Q: What does DFT (LDA) give for VHf3S4Te4 in P3m1 (remark: doubtful: it includes the strain energy of another functional's geometry)?
A: The formation energy per atom is -1.14 eV/atom.

Task: estimate the DFT (r2SCAN) result for Al$_{7}$Pd$_{2}$Y$_{3}$ in R$\bar{3}$m, #166.
Answer: formation energy per atom -0.76 eV/atom